SiGe (F-43m) with P on 3.12% of the Si sites (7.3×10²⁰ cm⁻³), ordered alloy, periodic array of neutral dopants, at the undoped r2SCAN lattice, no spin-orbit coupling; r2SCAN (remark: not checked against measurements); shift of the valence band maximum on doping, referenced to the host atomic cores -0.055 eV; Bloch character retained by the valence band edge 99 %; atom-projected weight of P at the valence band edge EV 1.4 %; CBM shift upon doping, with host-core alignment -0.062 eV; spectral weight retained by the conduction band edge 96 %; atom-projected weight of P at the conduction band edge EC 5.0 %
R3m-phase InGaZnO₄ doped on the In site at Sn/(Sn + In) = 25 at.% (3.1×10²¹ Sn atoms/cm³), crystalline, separate Ga and Zn layers, periodic dopants (q = 0), undoped r2SCAN cell, w/o SOC; TASK on r²SCAN geometries (remark: not checked against measurements); shift of the valence band maximum on doping, referenced to the host atomic cores 0.010 eV; Bloch character retained by the valence band edge 99 %; atom-projected weight of Sn at the valence band edge EV 0.0 %; CBM shift upon doping, with host-core alignment -0.379 eV; spectral weight retained by the conduction band edge 95 %; atom-projected weight of Sn at the conduction band edge EC 9.8 %
gallium-doped 3C-SiC (F-43m) with [Ga_C] = 4.5×10²⁰ cm⁻³ (0.926% of that sublattice), non-SOC calculation, ordered array of neutral impurities, host at its undoped r2SCAN lattice constants; r2SCAN (remark: not checked against measurements); shift of the valence band maximum on doping, referenced to the host atomic cores -0.072 eV; Bloch character retained by the valence band edge 85 %; atom-projected weight of Ga at the valence band edge EV 0.8 %; exchange splitting of the valence band maximum (minority minus majority spin) 0.009 eV; CBM shift upon doping, with host-core alignment 0.011 eV; spectral weight retained by the conduction band edge 99 %
SiGe (F-43m) with B on 6.25% of the Si sites (1.5×10²¹ cm⁻³), ordered alloy, periodic array of neutral dopants, at the undoped r2SCAN lattice, no spin-orbit coupling; r2SCAN (remark: not checked against measurements); shift of the valence band maximum on doping, referenced to the host atomic cores 0.131 eV; Bloch character retained by the valence band edge 99 %; atom-projected weight of B at the valence band edge EV 3.4 %; CBM shift upon doping, with host-core alignment 0.111 eV; spectral weight retained by the conduction band edge 99 %; atom-projected weight of B at the conduction band edge EC 1.5 %
germanium (space group Fd-3m) substitutionally doped with carbon to 8.1×10²⁰ atoms/cm³ (1.85 atomic percent), periodically repeated neutral dopants, lattice constants fixed at the undoped r2SCAN values, no SOC, L-point conduction band edge; LAK on r²SCAN geometries (remark: not checked against measurements; the doped cell is a semimetal); shift of the valence band maximum on doping, referenced to the host atomic cores -0.016 eV; Bloch character retained by the valence band edge 97 %; atom-projected weight of C at the valence band edge EV 1.1 %; CBM shift upon doping, with host-core alignment -0.260 eV; spectral weight retained by the conduction band edge 68 %; atom-projected weight of C at the conduction band edge EC 7.1 %
crystalline InGaZnO₄ (R3m) containing 4.9×10²⁰ cm⁻³ of substitutional Sn on 4% of the In positions, crystalline, separate Ga and Zn layers, periodic dopants (q = 0), undoped r2SCAN cell, w/o SOC; TASK on r²SCAN geometries (remark: not checked against measurements); shift of the valence band maximum on doping, referenced to the host atomic cores -0.003 eV; Bloch character retained by the valence band edge 100 %; atom-projected weight of Sn at the valence band edge EV 0.0 %; CBM shift upon doping, with host-core alignment -0.079 eV; spectral weight retained by the conduction band edge 99 %; atom-projected weight of Sn at the conduction band edge EC 2.0 %
SiGe (F-43m) with In on 1.56% of the Ge sites (3.7×10²⁰ cm⁻³), ordered alloy, periodic array of neutral dopants, at the undoped r2SCAN lattice, no spin-orbit coupling; r2SCAN (remark: not checked against measurements); shift of the valence band maximum on doping, referenced to the host atomic cores 0.106 eV; Bloch character retained by the valence band edge 89 %; atom-projected weight of In at the valence band edge EV 4.6 %; CBM shift upon doping, with host-core alignment 0.027 eV; spectral weight retained by the conduction band edge 99 %; atom-projected weight of In at the conduction band edge EC 0.5 %
germanium (space group Fd-3m) substitutionally doped with tellurium to 8.1×10²⁰ atoms/cm³ (1.85 atomic percent), periodically repeated neutral dopants, lattice constants fixed at the undoped r2SCAN values, no SOC, L-point conduction band edge; TASK on r²SCAN geometries (remark: not checked against measurements); shift of the valence band maximum on doping, referenced to the host atomic cores -0.123 eV; Bloch character retained by the valence band edge 97 %; atom-projected weight of Te at the valence band edge EV 2.8 %; CBM shift upon doping, with host-core alignment -0.204 eV; spectral weight retained by the conduction band edge 85 %; atom-projected weight of Te at the conduction band edge EC 7.4 %
ZnO (space group P6_3mc) doped with 5.9×10²⁰ cm⁻³ of Se replacing 1.39% of the O atoms, non-SOC calculation, ordered array of neutral impurities, host at its undoped r2SCAN lattice constants; r2SCAN (remark: not checked against measurements); shift of the valence band maximum on doping, referenced to the host atomic cores 0.038 eV; Bloch character retained by the valence band edge 93 %; atom-projected weight of Se at the valence band edge EV 8.8 %; CBM shift upon doping, with host-core alignment 0.048 eV; spectral weight retained by the conduction band edge 98 %; atom-projected weight of Se at the conduction band edge EC 0.7 %
Ge-doped InP (F-43m, 6.1×10²⁰ cm⁻³, 3.12% of P sites substituted), non-SOC calculation, ordered array of charge-neutral dopants, undoped r2SCAN+rVV10 cell parameters; TASK on r²SCAN geometries (remark: not checked against measurements); shift of the valence band maximum on doping, referenced to the host atomic cores 0.191 eV; Bloch character retained by the valence band edge 84 %; atom-projected weight of Ge at the valence band edge EV 10 %; CBM shift upon doping, with host-core alignment 0.063 eV; spectral weight retained by the conduction band edge 97 %; atom-projected weight of Ge at the conduction band edge EC 1.0 %
heavily thallium-doped germanium (Fd-3m, 3.12% of sites substituted, 1.4×10²¹ cm⁻³), periodically repeated neutral dopants, lattice constants fixed at the undoped r2SCAN values, no SOC, L-point conduction band edge; LAK on r²SCAN geometries (remark: not checked against measurements); shift of the valence band maximum on doping, referenced to the host atomic cores 0.297 eV; Bloch character retained by the valence band edge 86 %; atom-projected weight of Tl at the valence band edge EV 7.2 %; CBM shift upon doping, with host-core alignment 0.095 eV; spectral weight retained by the conduction band edge 91 %; atom-projected weight of Tl at the conduction band edge EC 1.9 %
Tl-doped SiGe (F-43m, 6.25% of Ge sites substituted, 1.5×10²¹ cm⁻³), atomically ordered alloy, neutral dopants on a regular lattice, r2SCAN cell of the dopant-free crystal, SOC off; TASK on r²SCAN geometries (remark: not checked against measurements); shift of the valence band maximum on doping, referenced to the host atomic cores 0.338 eV; Bloch character retained by the valence band edge 85 %; atom-projected weight of Tl at the valence band edge EV 9.6 %; CBM shift upon doping, with host-core alignment 0.114 eV; spectral weight retained by the conduction band edge 96 %; atom-projected weight of Tl at the conduction band edge EC 3.3 %
P42/mnm SnO₂ with [Mo_Sn] = 1.1×10²¹ cm⁻³ (4.17% of Sn sites), non-SOC calculation, ordered array of neutral impurities, host at its undoped r2SCAN lattice constants; TASK on r²SCAN geometries (remark: not checked against measurements); shift of the valence band maximum on doping, referenced to the host atomic cores 0.004 eV; Bloch character retained by the valence band edge 100 %; atom-projected weight of Mo at the valence band edge EV 0.0 %; exchange splitting of the valence band maximum (minority minus majority spin) -0.003 eV; CBM shift upon doping, with host-core alignment 0.144 eV; spectral weight retained by the conduction band edge 96 %
4H-SiC (P63mc) with Te on 6.25% of the Si sites (3.0×10²¹ cm⁻³), periodic array of neutral dopants, site beside 4 C (quasi-cubic), at the undoped r2SCAN lattice, site symmetry m, no spin-orbit coupling; HSE06 on r²SCAN geometries (remark: not checked against measurements; its carriers are neither clearly free nor bound); shift of the valence band maximum on doping, referenced to the host atomic cores -0.134 eV; Bloch character retained by the valence band edge 91 %; atom-projected weight of Te at the valence band edge EV 2.6 %; exchange splitting of the valence band maximum (minority minus majority spin) 0.008 eV
P42/mnm SnO₂ with [Ge_Sn] = 1.1×10²¹ cm⁻³ (4.17% of Sn sites), non-SOC calculation, ordered array of neutral impurities, host at its undoped r2SCAN lattice constants; TASK on r²SCAN geometries (remark: not checked against measurements); shift of the valence band maximum on doping, referenced to the host atomic cores 0.064 eV; Bloch character retained by the valence band edge 97 %; atom-projected weight of Ge at the valence band edge EV 0.0 %; CBM shift upon doping, with host-core alignment -0.079 eV; spectral weight retained by the conduction band edge 99 %; atom-projected weight of Ge at the conduction band edge EC 3.0 %
P42/mnm SnO₂ with [Si_Sn] = 1.1×10²¹ cm⁻³ (4.17% of Sn sites), non-SOC calculation, ordered array of neutral impurities, host at its undoped r2SCAN lattice constants; HSE06 on r²SCAN geometries (remark: not checked against measurements); shift of the valence band maximum on doping, referenced to the host atomic cores 0.159 eV; Bloch character retained by the valence band edge 84 %; atom-projected weight of Si at the valence band edge EV 0.0 %; CBM shift upon doping, with host-core alignment -0.044 eV; spectral weight retained by the conduction band edge 99 %; atom-projected weight of Si at the conduction band edge EC 1.3 %
Si₃Ge (P-4m2) doped with tin to 7.5×10²⁰ cm⁻³ (6.25% of the germanium sites), atomically ordered alloy, neutral dopants on a regular lattice, r2SCAN cell of the dopant-free crystal, SOC off; TASK on r²SCAN geometries (remark: not checked against measurements); shift of the valence band maximum on doping, referenced to the host atomic cores 0.027 eV; Bloch character retained by the valence band edge 99 %; atom-projected weight of Sn at the valence band edge EV 3.4 %; CBM shift upon doping, with host-core alignment -0.011 eV; spectral weight retained by the conduction band edge 99 %; atom-projected weight of Sn at the conduction band edge EC 3.1 %
heavily aluminum-doped silicon (Fd-3m, 3.12% of sites substituted, 1.5×10²¹ cm⁻³), non-SOC calculation, ordered array of neutral impurities, host at its undoped r2SCAN lattice constants; HSE06 on r²SCAN geometries (remark: not checked against measurements); shift of the valence band maximum on doping, referenced to the host atomic cores 0.208 eV; Bloch character retained by the valence band edge 93 %; atom-projected weight of Al at the valence band edge EV 4.9 %; CBM shift upon doping, with host-core alignment 0.079 eV; spectral weight retained by the conduction band edge 99 %; atom-projected weight of Al at the conduction band edge EC 2.2 %
P42/mnm SnO₂ with [H_O] = 1.1×10²¹ cm⁻³ (2.08% of O sites), non-SOC calculation, ordered array of neutral impurities, host at its undoped r2SCAN lattice constants; TASK on r²SCAN geometries (remark: not checked against measurements); shift of the valence band maximum on doping, referenced to the host atomic cores -0.052 eV; Bloch character retained by the valence band edge 95 %; atom-projected weight of H at the valence band edge EV 0.0 %; CBM shift upon doping, with host-core alignment 0.170 eV; spectral weight retained by the conduction band edge 95 %; atom-projected weight of H at the conduction band edge EC 1.8 %
N-doped GaAs (F-43m, 6.9×10²⁰ cm⁻³, 3.12% of As sites substituted), non-SOC calculation, ordered array of neutral impurities, host at its undoped r2SCAN lattice constants; r2SCAN (remark: not checked against measurements); shift of the valence band maximum on doping, referenced to the host atomic cores -0.037 eV; Bloch character retained by the valence band edge 95 %; atom-projected weight of N at the valence band edge EV 1.4 %; CBM shift upon doping, with host-core alignment -0.566 eV; spectral weight retained by the conduction band edge 58 %; atom-projected weight of N at the conduction band edge EC 5.4 %
crystalline InGaZnO₄ (R3m) containing 4.9×10²⁰ cm⁻³ of substitutional Ti on 4% of the Ga positions, crystalline, separate Ga and Zn layers, periodic dopants (q = 0), undoped r2SCAN cell, w/o SOC; TASK on r²SCAN geometries (remark: not checked against measurements); shift of the valence band maximum on doping, referenced to the host atomic cores -0.025 eV; Bloch character retained by the valence band edge 96 %; atom-projected weight of Ti at the valence band edge EV 0.1 %; CBM shift upon doping, with host-core alignment 0.006 eV; spectral weight retained by the conduction band edge 99 %; atom-projected weight of Ti at the conduction band edge EC 0.3 %
P42/mnm SnO₂ containing 8.6×10²⁰ Si atoms/cm³ in place of 3.12% of the Sn atoms, non-SOC calculation, ordered array of neutral impurities, host at its undoped r2SCAN lattice constants; TASK on r²SCAN geometries (remark: not checked against measurements); shift of the valence band maximum on doping, referenced to the host atomic cores 0.135 eV; Bloch character retained by the valence band edge 80 %; atom-projected weight of Si at the valence band edge EV 0.0 %; CBM shift upon doping, with host-core alignment -0.034 eV; spectral weight retained by the conduction band edge 100 %; atom-projected weight of Si at the conduction band edge EC 0.9 %
P42/mnm SnO₂ containing 8.6×10²⁰ H atoms/cm³ in place of 1.56% of the O atoms, non-SOC calculation, ordered array of neutral impurities, host at its undoped r2SCAN lattice constants; LAK on r²SCAN geometries (remark: not checked against measurements); shift of the valence band maximum on doping, referenced to the host atomic cores -0.032 eV; Bloch character retained by the valence band edge 96 %; atom-projected weight of H at the valence band edge EV 0.0 %; CBM shift upon doping, with host-core alignment 0.146 eV; spectral weight retained by the conduction band edge 96 %; atom-projected weight of H at the conduction band edge EC 1.4 %
2H-MoTe₂ (P63/mmc) with a substitutional As_Te density of 5.4×10²⁰ cm⁻³ (2.08% of the Te sublattice), neutral dopants periodically arranged in the layered bulk, cell fixed to the undoped r2SCAN+rVV10 one, spin-orbit interaction omitted; TASK on r²SCAN+rVV10 geometries (remark: not checked against measurements); shift of the valence band maximum on doping, referenced to the host atomic cores 0.136 eV; Bloch character retained by the valence band edge 80 %; atom-projected weight of As at the valence band edge EV 5.7 %; CBM shift upon doping, with host-core alignment 0.029 eV; spectral weight retained by the conduction band edge 97 %; atom-projected weight of As at the conduction band edge EC 0.2 %